Calculated properties

According to DFT-r2SCAN, Fe4Ni7Pd in P-1 has an average QTAIM atomic volume of Fe of 10.7 Å3, an average QTAIM atomic volume of Ni of 11.4 Å3 and an average QTAIM atomic volume of Pd of 14.8 Å3. According to DFT-r2SCAN, ZrV6P4 in P-6m2 has an average QTAIM atomic volume of Zr of 13.9 Å3, an average QTAIM atomic volume of V of 10.5 Å3 and an average QTAIM atomic volume of P of 18.2 Å3. At the DFT-r2SCAN level, La2Rh3IrGe4 in P-4m2 shows an average QTAIM atomic volume of La of 21.1 Å3, an average QTAIM atomic volume of Rh of 18.6 Å3, an average QTAIM atomic volume of Ir of 21.2 Å3 and an average QTAIM atomic volume of Ge of 16.9 Å3. According to DFT-r2SCAN, Lu8CoIn3 in P63mc has an average QTAIM atomic volume of Lu of 19.0 Å3, an average QTAIM atomic volume of Co of 30.9 Å3 and an average QTAIM atomic volume of In of 38.8 Å3. According to r2SCAN+rVV10, InGeS3 in C2/m has an average QTAIM atomic volume of In of 18.2 Å3, an average QTAIM atomic volume of Ge of 13.3 Å3 and an average QTAIM atomic volume of S of 27.2 Å3. At the DFT-r2SCAN level, Cr3IrB3 in Cmcm shows an average QTAIM atomic volume of Cr of 9.4 Å3, an average QTAIM atomic volume of Ir of 17.1 Å3 and an average QTAIM atomic volume of B of 7.9 Å3. According to DFT-r2SCAN, CaPt2InGe in P4/nmm has an average QTAIM atomic volume of Ca of 13.9 Å3, an average QTAIM atomic volume of Pt of 25.7 Å3, an average QTAIM atomic volume of In of 19.6 Å3 and an average QTAIM atomic volume of Ge of 15.9 Å3. At the DFT-r2SCAN level, alpha-dirubidium oxalate shows an average QTAIM atomic volume of Rb of 26.0 Å3, an average QTAIM atomic volume of C of 4.7 Å3 and an average QTAIM atomic volume of O of 18.1 Å3. According to DFT-r2SCAN, Fe2Pd8Te in C2/m has an average QTAIM atomic volume of Fe of 10.6 Å3, an average QTAIM atomic volume of Pd of 16.0 Å3 and an average QTAIM atomic volume of Te of 19.0 Å3. According to DFT-r2SCAN, Pd4Pt2B in Fddd has an average QTAIM atomic volume of Pd of 14.9 Å3, an average QTAIM atomic volume of Pt of 17.2 Å3 and an average QTAIM atomic volume of B of 5.0 Å3. At the DFT-r2SCAN level, LaSc2In3 in P4/mmm shows an average QTAIM atomic volume of La of 25.6 Å3, an average QTAIM atomic volume of Sc of 13.6 Å3 and an average QTAIM atomic volume of In of 32.3 Å3. According to DFT-r2SCAN, NiAs-type MnSe in P63/mmc has an average QTAIM atomic volume of Mn of 12.1 Å3 and an average QTAIM atomic volume of Se of 27.4 Å3.